Calculated properties

| compound | symmetry | functional | result |
|---|---|---|---|
| HfVP | Pnma | DFT-r2SCAN | formation enthalpy -1.2 eV/atom |
| SrLaIr | Pnma | DFT-r2SCAN | mass per unit volume 8.03 g cm⁻³; formation energy with respect to competing phases 37 meV per atom; cohesive energy E_c 4.78 eV/atom; DOS at E_F 0.39 per eV per atom |
| Ag8Se | I4/mmm | r2SCAN+rVV10 | net magnetization 0.0 Bohr magnetons per atom |
| Ba3Sb2P | P-62m | DFT-HSE06 | formation enthalpy -1.2 eV/atom |